Computed values

Compound	Symmetry	Method	E_form [eV atom⁻¹]	experiment
NiPd3AuCdAl3	Amm2	DFT (r2SCAN)	-0.68	-
ScZr3C3Cl2	P3m1	DFT (r2SCAN)	-1.43	-
Cu5AuGa2Al4O12	P2/m	DFT (r2SCAN)	-1.99	-
Hf5Zr3As2N8Te2	P3m1	DFT (r2SCAN)	-1.60	-
ScIn2Te4	Cmmm	DFT (r2SCAN)	-0.74	-
In18RuMoReO36	P3	DFT (r2SCAN)	-1.79	-
inverse perovskite Ba3SiO	-	hybrid DFT (HSE06)	-1.27	-
MgHfSi2Te6	R3	DFT (r2SCAN)	-0.57	-
Zr15WO9N16	R3	DFT (r2SCAN)	-2.32	-
Mn2Fe2BSb2	I4/m	DFT (r2SCAN)	-0.09	-
Sc3CO2	P6_3/mmc	DFT (r2SCAN)	-2.30	-
NbOCl2 (niobium oxydichloride)	C2	r2SCAN+D4	-2.12	formation enthalpy = -185 kcal/mol